Calculated properties

LDA gives a sheet of Pb2SrO2Cl2 [C2/m, no. 12] (3 monolayers) an electron affinity χ of 3.7 eV.
vdW-DF3-opt2 gives the (11-20) barium fluorotitanate surface [R-3m, no. 166] (film thickness 7.4 Å) an electron affinity χ of 4.5 eV.
PBEsol gives Te substituting for Se in a sheet of Ni2SeS3 (1 in 6) (remark: doubtful) an electron affinity χ of 5.0 eV.
LDA gives the (100) MgBaAsF surface [P4/nmm, no. 129] (film thickness 13.1 Å) an electron affinity χ of 2.6 eV.
HSE06 gives the (11-20) CdCaPH surface [P6_3mc, no. 186] (film thickness 6.3 Å) an electron affinity χ of 2.9 eV.
HSE06 gives the (010) Sr4SbBr5 surface [C2/m, no. 12] (film thickness 9.2 Å) an electron affinity χ of 2.5 eV.
HSE06 gives the (11-20) Zn4HgSe2Te3 surface [R3m, no. 160] (film thickness 8.5 Å) an electron affinity χ of 3.6 eV.
HISS predicts that the (100) Bi2S2Se surface [Immm, no. 71] (film thickness 12.2 Å) has an electron affinity χ of 3.7 eV.
r2SCAN gives a (110) film of CrCs2F6 (approximately 13 Å thick, with H on the outermost F sites) (remark: doubtful: the smearing may have much effect on the result) an electron affinity χ of 5.6 eV.
PBEsol gives the (100) HgLi2SiSe4 surface [I-42m, no. 121] (film thickness 11.4 Å) an electron affinity χ of 3.7 eV.
HLE16 gives the (010) AlGa2PAs2 surface [Imm2, no. 44] (film thickness 11.9 Å) an electron affinity χ of 4.5 eV.
PBEsol+D3 predicts that the point defect V_Te^{0} (next to 3 Pb) in a sheet of ZnPbTe2 (supercell of 36 atoms) (remark: doubtful) has an electron affinity χ of 4.6 eV.
N12 predicts that the (110) Bi3SbS6 surface [Cmc2_1, no. 36] (film thickness 8.5 Å) has an electron affinity χ of 3.4 eV.
PBEsol+D3(BJ) gives the point defect Se_Te (site 2 of 6) in a sheet of Bi5SbS3Te6 (on 1 of 12 sublattice sites) (remark: doubtful) an electron affinity χ of 4.3 eV.
r²SCAN+rVV10 predicts that a sheet of ZrSnSe4 [Imm2] (2 layers) (remark: doubtful) has an electron affinity χ of 5.4 eV.
r²SCAN+rVV10 gives a sheet of dehydroxylated pyrophyllite (Al2Si4O11) [P-1] (1 layer) an electron affinity χ of 2.2 eV.
PBEsol+SOC gives the (001) surface of Ca2MnN3 [P-1] (5.8 Å film) an electron affinity χ of 2.7 eV.
HSE06 gives the (010) Ga2S2Te surface [Cc, no. 9] (film thickness 10.4 Å) an electron affinity χ of 4.3 eV.
r2SCAN gives a sheet of WSTe an electron affinity χ of 3.8 eV.
HSE06 predicts that the (110) ordered Rb0.5K0.5Cl surface [Fm-3m, no. 225] (film thickness 5.4 Å) has an electron affinity χ of 1.1 eV.
rev-vdW-DF2 predicts that a sheet of AgSeO3 [P-1] (1 layer) has an electron affinity χ of 6.2 eV.
sX-LDA predicts that a sheet of tellurium disulfide [C2, no. 5] (2 monolayers) has an electron affinity χ of 4.1 eV.
HSE06 gives the (110) La2OSe2 surface [Cmc2_1, no. 36] (film thickness 4.0 Å) an electron affinity χ of 2.4 eV.
r2SCAN predicts that the (10-10) AlSiO3 surface [P-31m, no. 162] (film thickness 8.2 Å) has an electron affinity χ of 1.7 eV.